First-principles data

ZnCd3Te4 in P-43m; r²SCAN+rVV10; volumetric mass density 5.77 g/cm^3; energy relative to competing phases 8 meV per atom; atomization energy per atom 2.47 eV per atom
CoO2H in R3m; r²SCAN; total magnetic moment per atom 0.00 μB per atom
VTi4C5 in I4/m, spin-orbit: if heavy; linear response in r²SCAN; electron-phonon mass enhancement parameter λ at the r2SCAN level, after any spin-orbit coupling correction 0.45
KGe2AsTe in P42; HSE; calculated minimum direct band gap 0.98 eV